First-principles data

Calculations on Y<sub>5</sub>GeAs<sub>4</sub> in I4/m with r²SCAN yield an elastic stiffness C11 of 161 GPa, an elastic stiffness C12 of 44.3 GPa, an elastic stiffness C13 of 29.7 GPa, an elastic stiffness C33 of 181 GPa, an elastic stiffness C44 of 31.7 GPa and an elastic stiffness C66 of 47.7 GPa.